Simulation summary

strontium copper fluoride SrCu6F8 (#148), (0001) in-plane biaxial strain of +2.25%; evGW0@r2SCAN; theoretical band-gap energy: 1.91 eV